Calculated properties

Within PBE0-D3(BJ)//ωB97X-D3(BJ), the gas-phase electron-impact dissociative ionization OsOCl<sub>4</sub> + e⁻ → Cl⁺ + OsOCl<sub>3</sub> + 2e⁻ (remark: not checked against measurements) is found to have a thermochemical reaction threshold ΔE(0 K) of 15.31 eV. the gas-phase dissociative ionization e⁻ + IrI2 → IrI⁺ + I + 2 e⁻ was studied in CCSD(T)//ωB97X-D3(BJ) (remark: not checked against measurements; includes a large, rough spin-orbit shift), where its thermochemical reaction threshold ΔE(0 K) equals 11.25 eV. Within r²SCAN-D4//ωB97X-D3(BJ), gas-phase negative ion formation via e⁻ + ReO<sub>2</sub>F<sub>2</sub> → ReOF<sub>2</sub> + O⁻ (remark: not checked against measurements) is found to have a thermochemical reaction threshold ΔE(0 K) of 4.58 eV. Within r²SCAN-D4//ωB97X-D3(BJ), the gas-phase dissociative electron attachment e⁻ + LaOBr → LaO⁻ + Br (remark: not checked against measurements) is found to have a thermochemical reaction threshold ΔE(0 K) of 3.61 eV. Within B2GP-PLYP-D3(BJ)//ωB97X-D3(BJ), the gas-phase ion-pair formation e⁻ + HfCl3I → HfCl3⁺ + I⁻ + e⁻ (remark: not checked against measurements) is found to have a thermochemical reaction threshold ΔE(0 K) of 8.68 eV. the gas-phase dissociative ionization e⁻ + MoO(NMe2) → MoO⁺ + NMe2 + 2 e⁻ was studied in B2GP-PLYP-D3(BJ)//ωB97X-D3(BJ) (remark: not checked against measurements; a ground state's spin is unsure), where its thermochemical reaction threshold ΔE(0 K) equals 11.17 eV. gas-phase OH⁺ formation via e⁻ + InH(OH)<sub>2</sub> → InH(OH) + OH⁺ + 2e⁻ was studied in PBE0-D3(BJ)//ωB97X-D3(BJ) (remark: not checked against measurements), where its thermochemical reaction threshold ΔE(0 K) equals 16.54 eV. Within B2GP-PLYP-D3(BJ)//ωB97X-D3(BJ), the gas-phase dissociative ionization e⁻ + HfCl4(NCMe) → HfCl4 + MeCN⁺ + 2 e⁻ (NCMe: acetonitrile) (remark: not checked against measurements) is found to have a thermochemical reaction threshold ΔE(0 K) of 12.87 eV. Within B2GP-PLYP-D3(BJ)//ωB97X-D3(BJ), the gas-phase ion-pair formation e⁻ + MoSCl3 → MoCl3⁺ + S⁻ + e⁻ (remark: not checked against measurements) is found to have a thermochemical reaction threshold ΔE(0 K) of 11.27 eV. Within ωB97M-V//ωB97X-D3(BJ), the gas-phase dissociative electron attachment e⁻ + WCp2H2 → WCpH2⁻ + Cp (remark: not checked against measurements) is found to have a thermochemical reaction threshold ΔE(0 K) of 4.56 eV. Within r²SCAN-D4//ωB97X-D3(BJ), the gas-phase DEA reaction TaH<sub>2</sub>F<sub>3</sub> + e⁻ → TaHF<sub>3</sub>⁻ + H (remark: not checked against measurements) is found to have a thermochemical reaction threshold ΔE(0 K) of 1.82 eV. the gas-phase DEA reaction HfS<sub>2</sub> + e⁻ → HfS⁻ + S was studied in ωB97M-V//ωB97X-D3(BJ) (remark: not checked against measurements), where its thermochemical reaction threshold ΔE(0 K) equals 3.30 eV. Within ωB97M-V//ωB97X-D3(BJ), the gas-phase DEA reaction ZrFCl<sub>2</sub> + e⁻ → ZrCl<sub>2</sub>⁻ + F (remark: not checked against measurements) is found to have a thermochemical reaction threshold ΔE(0 K) of 5.28 eV. the gas-phase dissociative electron attachment e⁻ + Zr(NEtMe)2 → Zr(NEtMe)⁻ + NEtMe was studied in B2GP-PLYP-D3(BJ)//ωB97X-D3(BJ) (remark: not checked against measurements; a ground state's spin is unsure; spin-contaminated; an electronic state is unsure), where its thermochemical reaction threshold ΔE(0 K) equals 3.56 eV. the gas-phase dissociative ionization e⁻ + InF3(py) → InF2(py)⁺ + F + 2 e⁻ (py: pyridine) was studied in PBE0-D3(BJ)//ωB97X-D3(BJ) (remark: not checked against measurements), where its thermochemical reaction threshold ΔE(0 K) equals 11.52 eV. Within B2GP-PLYP-D3(BJ)//ωB97X-D3(BJ), the gas-phase dissociative ionization e⁻ + WCp2H → WCpH⁺ + Cp + 2 e⁻ (remark: not checked against measurements) is found to have a thermochemical reaction threshold ΔE(0 K) of 11.98 eV. Within r²SCAN-D4//ωB97X-D3(BJ), the gas-phase ion-pair formation e⁻ + AlMe2(O2CH) → AlMe(O2CH)⁺ + CH3⁻ + e⁻ (remark: not checked against measurements) is found to have a thermochemical reaction threshold ΔE(0 K) of 10.00 eV. Within PBE0-D3(BJ)//ωB97X-D3(BJ), the gas-phase dissociative electron attachment e⁻ + ZnEt(SiMe3) → Zn(SiMe3)⁻ + C2H5 (remark: not checked against measurements) is found to have a thermochemical reaction threshold ΔE(0 K) of 1.78 eV. the gas-phase dissociative ionization e⁻ + CF3CF2CH3 → CF3CF2CH2⁺ (rearranged) + H + 2 e⁻ (parent molecule: 1,1,1,2,2-pentafluoropropane) was studied in r²SCAN-D4//ωB97X-D3(BJ), where its thermochemical reaction threshold ΔE(0 K) equals 12.39 eV. Within r²SCAN-D4//ωB97X-D3(BJ), the gas-phase ion-pair formation e⁻ + Hf(MeCp)2Me(OMe) → Hf(MeCp)2Me⁺ + OCH3⁻ + e⁻ (remark: not checked against measurements) is found to have a thermochemical reaction threshold ΔE(0 K) of 8.58 eV. Within r²SCAN-D4//ωB97X-D3(BJ), the gas-phase dissociative electron attachment e⁻ + SiF3(OSiH3) → SiF2(OSiH3)⁻ + F (remark: not checked against measurements) is found to have a thermochemical reaction threshold ΔE(0 K) of 4.84 eV. Within B2GP-PLYP-D3(BJ)//ωB97X-D3(BJ), electron-impact ion-pair formation from gas-phase IrCl2Br2 giving IrCl2Br⁺ and Br⁻ (remark: not checked against measurements; a ground state's spin is unsure) is found to have a thermochemical reaction threshold ΔE(0 K) of 7.95 eV. fragmentation of a free IrS molecule into Ir⁺ + S⁻ by inelastic electron scattering was studied in PBE0-D3(BJ)//ωB97X-D3(BJ) (remark: not checked against measurements; includes a large, rough spin-orbit shift; a ground state's spin is unsure), where its thermochemical reaction threshold ΔE(0 K) equals 11.00 eV. Within B2GP-PLYP-D3(BJ)//ωB97X-D3(BJ), the gas-phase dissociative ionization e⁻ + GeMeF → GeMe⁺ + F + 2 e⁻ (remark: not checked against measurements) is found to have a thermochemical reaction threshold ΔE(0 K) of 12.39 eV. the gas-phase dissociative ionization e⁻ + AlMe(nPr) → AlMe⁺ + nPr + 2 e⁻ was studied in r²SCAN-D4//ωB97X-D3(BJ) (remark: not checked against measurements), where its thermochemical reaction threshold ΔE(0 K) equals 9.31 eV. Within PBE0-D3(BJ)//ωB97X-D3(BJ), the gas-phase dissociative electron attachment e⁻ + TiCpF2 → TiF2 + Cp⁻ (remark: not checked against measurements) is found to have a thermochemical reaction threshold ΔE(0 K) of 2.36 eV. dissociative ionization of gaseous ZrCl(OH)<sub>3</sub> to ZrCl(OH)<sub>2</sub>⁺ + OH + 2e⁻ by electron impact was studied in CCSD(T)//ωB97X-D3(BJ) (remark: not checked against measurements), where its thermochemical reaction threshold ΔE(0 K) equals 12.35 eV. the gas-phase ion-pair formation e⁻ + tBuF → CH3CFCH3⁺ + CH3⁻ + e⁻ (parent molecule: tert-butyl fluoride) was studied in CCSD(T)//ωB97X-D3(BJ) (remark: not checked against measurements), where its thermochemical reaction threshold ΔE(0 K) equals 10.94 eV. Within r²SCAN-D4//ωB97X-D3(BJ), the gas-phase dissociative electron attachment e⁻ + AuMe(N2) → Au(N2) + CH3⁻ (remark: not checked against measurements; a ligand is only loosely held, with no true bond) is found to have a thermochemical reaction threshold ΔE(0 K) of 3.53 eV. Within ωB97M-V//ωB97X-D3(BJ), the reaction AlH<sub>2</sub>(NCO)(g) + e⁻ → AlH<sub>2</sub>(g) + NCO⁻(g) (remark: not checked against measurements) is found to have a thermochemical reaction threshold ΔE(0 K) of 1.90 eV. Within CCSD(T)//ωB97X-D3(BJ), the gas-phase electron-impact dissociative ionization CuFCl + e⁻ → F⁺ + CuCl + 2e⁻ (remark: not checked against measurements) is found to have a thermochemical reaction threshold ΔE(0 K) of 20.67 eV. the gas-phase ion-pair formation e⁻ + AsMe2 → AsMe⁺ + CH3⁻ + e⁻ was studied in r²SCAN-D4//ωB97X-D3(BJ) (remark: not checked against measurements), where its thermochemical reaction threshold ΔE(0 K) equals 11.23 eV.